First-principles data

With r2SCAN meta-GGA, we obtain for an In atom (neighbours O at 2.03, 2.10, 2.13, 2.15 and 2.22 Å; nearest metal Ga at 3.09 Å; 2.47 Å from the defect) at an O vacancy (charge +1; the missing O was bonded to 1 In and 2 Ga; nearest metals Ga at 1.8 Å, Ga at 2.0 Å, In at 2.5 Å, In at 3.2 Å and Ga at 3.7 Å) in a-InGaZnO4 cooled at a rate of 3 × 10¹² K/s (remark: a learned potential made the glass; this form is never the stable one in HSE06) a s-orbital spin population in the atom's PAW sphere of -0.001 electrons, a l = 1 projected spin population in the atom's PAW augmentation sphere of 0.001 electrons and a d contribution to the atomic spin moment inside the PAW sphere of 0.003 electrons.